Simulation summary

tetragonal Sr2Zn3InGa4 (space group P-4m2, #115) / r2SCAN / absolute value of the nuclear quadrupole coupling constant of indium 130 MHz / highest nuclear quadrupole resonance frequency of indium 21.6 MHz
tetragonal Cs2Mg2InCl7 (space group I4/mmm, #139) / r²SCAN+rVV10 / ΔE_f -2.09 eV atom⁻¹
Sc3NiAl5 (space group P-62m) / r2SCAN / absolute value of the nuclear quadrupole coupling constant of nickel 0.815 MHz / highest nuclear quadrupole resonance frequency of nickel 0.407 MHz
rhombohedral K5BrCl4 (space group R-3m, #166) / r²SCAN+rVV10 / ab-plane effective electron mass 0.44 m_e / conduction-band effective mass along c 0.43 m_e
triclinic C18H26N2O20Yb2 (space group P-1, #2) / r²SCAN+rVV10 / elastic tensor component C11 56.6 GPa / elastic tensor component C12 13.9 GPa / elastic tensor component C13 21.2 GPa / elastic tensor component C22 20.5 GPa / elastic tensor component C23 13.3 GPa / elastic tensor component C33 36.3 GPa
orthorhombic MnCo3 (space group Pmmn, #59) / r2SCAN / plasma energy 5.30 eV / root mean square (RMS) electron velocity on the Fermi surface 3.82 ×10⁵ m/s / product of resistivity and mean free path 9.27 ×10⁻¹⁶ Ω m² / lowest plasma frequency ω_p 4.85 eV / highest plasma frequency ω_p in any direction 5.60 eV / product of bulk resistivity and mean free path (ρ_0λ) along the optimal axis 8.26 ×10⁻¹⁶ Ω m²
rhombohedral Fe5Al2 (space group R-3m, #166) / r2SCAN / reflectivity (450 nm) 48 % / reflectivity (550 nm) 52 % / reflectivity (633 nm) 56 % / reflectivity (650 nm) 56 %
Ba2AuAl4Ge3 (space group P-4m2) / r2SCAN / Ba 5d projected DOS at the Fermi level (states/eV per Ba atom) 0.28 / Au 5d projected DOS at the Fermi level (states/eV per Au atom) 0.046 / Al 3p projected DOS at the Fermi level (states/eV per Al atom) 0.21 / Ge 4s projected DOS at the Fermi level (states/eV per Ge atom) 0.046 / Ge 4p projected DOS at the Fermi level (states/eV per Ge atom) 0.11
orthorhombic Sc2NiPdGa4 (space group Amm2, #38) / r2SCAN / calculated VBM–CBM gap 0.00 eV
hexagonal Ca2NI (space group P6_3/mmc, #194) / r2SCAN / band gap pressure coefficient -11.7 meV/GPa / calculated derivative of the band gap with respect to ln V 0.64 eV / calculated slope of the minimum direct gap vs. ln(V/V_0) 0.92 eV / bulk modulus −V(∂P/∂V) 55.1 GPa
tetragonal MgSn4 (space group I4/mmm, #139), 119Sn Mössbauer parameters / r2SCAN / tin isomer shift referenced to SnO2 or CaSnO3 2.27 mm/s / quadrupole splitting (QS) at the Sn site 1.09 mm/s / principal EFG component V_zz at the Sn site -12.0 ×10²¹ V/m² / quadrupole asymmetry parameter for tin 0.75
Cs4KTl3Br8 (space group R-3m) / HSE06 / calculated VBM–CBM gap 4.23 eV